DFT results

Q: What does r2SCAN+rVV10 give for TaSn2S6 (space group P-3m1) (on the lattice of TaSn2Se6)?
A: The calculated electronic band gap is 0.00 eV.

Task: estimate the PBE0@PBE result for Zn₂HfSnO₆ (space group R3) (-0.8% biaxial strain parallel to (11-20)).
Answer: calculated electronic band gap 5.37 eV